First-principles data

Calculations on a defect pair of Zr incorporated on the Si sublattice and the Si vacancy in α-quartz SiO2 (-1 charge state, S = 1/2, symmetry close to C1) with r²SCAN on HSE06 geometries yield a net spin on all the O atoms of 1.00 electrons, a net spin on all the Si atoms of 0.01 electrons and a net spin on all the Zr atoms of -0.01 electrons.